Calculated properties

1. tetragonal Ba2MoO4(001) surface in I4/mmm, slab thickness = 20.2 Å: HSE06 hybrid DFT mean density of states in a window of roughly ±0.2 eV centred on E_F 0.327 states/eV per atom
2. rhombohedral Eu2PBr(11-20) surface in R-3m, slab thickness = 8.4 Å: r2SCAN meta-GGA (remark: doubtful: it includes the strain energy of another functional's geometry) specific surface energy 0.85 J m⁻²
3. orthorhombic In2Ga2As3Sb in Pmm2, neutral Ga vacancy (V_Ga) (next to 4 As), 32-atom supercell: rVV10 calculated ε(lowest unoccupied) − ε(highest occupied) 0.000 eV
4. Zr6RuBi2 in P31m, Ta substituting for Zr (13-fold site), 1 in 18: r2SCAN meta-GGA lattice parameter a 7.967 angstrom, c lattice constant 3.655 angstrom, mean dopant–neighbour distance over the 13 closest atoms 3.254 angstrom, per-atom volume change ΔV/V_0 -1.024 %
5. LaOAt, neutral At vacancy (V_At) in a sheet, 24-atom supercell: r2SCAN meta-GGA (remark: doubtful) electron affinity 2.94 eV
6. orthorhombic La5Rh2Ge in Fmmm, Sn-on-Ge substitution (Sn_Ge), on 1 of 4 sublattice sites: DFT (PBEsol) mean density of states in a window of roughly ±0.4 eV centred on E_F 0.924 states/eV per atom
7. SrMgZn2Ge2 in P-3m1, (11-20) surface, 10.7 Å film: HSE12s E_vac − E_F 3.63 eV
8. hexagonal ZnTe in P6_422, W-on-Zn substitution (W_Zn), on 1 of 12 sublattice sites: r2SCAN+D3(BJ)-ATM calculated ε(lowest unoccupied) − ε(highest occupied) 0.162 eV
9. trigonal InSb in P3m1: AM05 calculated ε(lowest unoccupied) − ε(highest occupied) 0.000 eV
10. tetragonal Sr2Ir3PtGa4 in P-4m2, neutral Pt-on-Ir antisite defect (Pt_Ir) (4-fold site), 30 atoms per supercell, pure elements as reference: DFT (PBEsol) defect formation enthalpy ΔH_f -0.71 eV
11. dittmarite-type KH2MnPO5: r2SCAN meta-GGA (remark: not the ground state) maximum local spin moment 4.572 μ_B
12. monoclinic Y2NiF8(110) surface in C2/m, slab thickness = 16.5 Å: HSE03 calculated band-gap energy 5.89 eV
13. TaMoB in Cmcm, (001) surface, 7.9 Å film: r2SCAN+rVV10+SOC mean density of states in a window of roughly ±0.2 eV centred on E_F 0.627 states/eV per atom
14. In6Al2N5P3 in Cm, neutral P vacancy (site 2 of 3), 32-atom cell: r2SCAN+SOC mean density of states in a window of roughly ±0.4 eV centred on E_F 0.109 states/eV per atom
15. AlB3P2As2 in P3m1: WC mean density of states in a window of roughly ±0.4 eV centred on E_F 0.149 states/eV per atom
16. monoclinic Ba2SiSe2S2 in P2_1/m: r2SCAN meta-GGA average volume per atom 28.9 Å^3/atom
17. SrInClBr2 in P21/m: HSE12+SOC calculated band-gap energy 3.97 eV
18. monoclinic Ni2Ru2Co4Si3Ge in Pm: r2SCAN meta-GGA calculated band-gap energy 0.00 eV
19. tetragonal Y3Rh2Sn in P4/mmm: HSE06 hybrid DFT calculated band-gap energy 0.00 eV
20. YHBrI in R3m, neutral Y interstitial, 28-atom cell: MS0 calculated largest spacing between adjacent energy levels near the Fermi level 2.551 eV, calculated ε(lowest unoccupied) − ε(highest occupied) 0.406 eV
21. BaVAsO6 in P312, (11-20) surface, 5.0 Å film: DFT (PBEsol) specific surface energy 0.25 J m⁻²
22. tetragonal VW2Cr3(110) surface in P4/mmm, slab thickness = 4.2 Å: r2SCAN meta-GGA avg. NN distance r_NN 2.381 angstrom, slab thickness between the outermost nuclei 2.022 angstrom, shortest nearest-neighbor distance 2.334 angstrom
23. monoclinic NaAlSe2(001) surface in C2/m, slab thickness = 16.9 Å: HSE06 hybrid DFT ionization potential (IP) 6.86 eV
24. tetragonal Nb6WPt(100) surface in I4/mmm, slab thickness = 6.9 Å: SOGGA E_vac − E_F 4.40 eV
25. HfPtAl in P-62m, (10-10) surface, 18.4 Å film: vdW-DF2 mean density of states in a window of roughly ±0.2 eV centred on E_F 0.508 states/eV per atom
26. monoclinic TiMoS4 in Cm, ultrathin sheet, thickness 1 layer: rev-vdW-DF2 ΔH_f -1.08 eV atom⁻¹
27. orthorhombic Cd2HgSSe2 in Cmc2_1: SevenNet-l3i5 (machine-learned potential) average volume per atom 29.0 Å^3/atom
28. hexagonal RbMnBr3 in P6_3/mmc: PBEsol+DMFT (remark: not the ground state) largest persistent d-electron local moment in the paramagnet 4.858 μ_B, largest instantaneous d-shell moment m_inst 4.872 μ_B
29. Mg2Co3Ga in R-3m, neutral Co vacancy, 24-atom cell, from the pure elements: HSE06 hybrid DFT (remark: doubtful: it includes the strain energy of another functional's geometry) defect formation enthalpy ΔH_f 1.55 eV
30. tetragonal Cs2TeCl4Br2(100) surface in I4/mmm, slab thickness = 7.5 Å: HSE06 hybrid DFT calculated band-gap energy 3.43 eV
31. orthorhombic AuAg4Sn in Amm2: MACE-MPA-0 (machine-learned potential) Hill-averaged shear modulus G_H 18.39 GPa, VRH Young's modulus 50.68 GPa, Poisson's ratio (Voigt–Reuss–Hill average) 0.378, speed of sound (longitudinal, polycrystalline) 2.945 km/s, shear sound speed (polycrystalline) 1.306 km/s, θ_D^el 163.9 K
32. monoclinic MgSbSe2I(100) surface in C2/m, slab thickness = 13.2 Å: HSEsol calculated band-gap energy 1.47 eV